* dried non-crystalline SiO$_{2}$ with strained, surface-exposed Si and free OH at an areal density of 1.4 nm⁻², Si atom (in F3Si; bonded to 3 F, and to O of the surface) of reacted SiF4 (split into F3Si (on O) and F (on Si)), 0.69 nm⁻² coverage: r2SCAN+rVV10 (remark: one small patch, and a learned potential made the glass; the surface is metastable, as it has a lower form; other products may be lower) smallest bond length d(Si–F) 1.56 angstrom, maximum bond distance r$_{max}$(Si–F) 1.58 angstrom, adsorbate–surface Si–O bond length 1.57 angstrom, z coordinate relative to the highest non-hydrogen atom of the slab without adsorbate -0.2 angstrom
* clean (100) surface of silicon with p(2×2) ordering of buckled dimers, Si atom (bonded to 2 F, and to 2 Si of the surface) of intact adsorbed SiF2, 0.85 nm⁻² coverage: r2SCAN+rVV10 smallest bond length d(Si–F) 1.59 angstrom, maximum bond distance r$_{max}$(Si–F) 1.60 angstrom, shortest bond length Si-Si (to the surface) 2.39 Å, longest bond length Si-Si (to the surface) 2.42 Å, z coordinate relative to the highest non-hydrogen atom of the slab without adsorbate 1.2 angstrom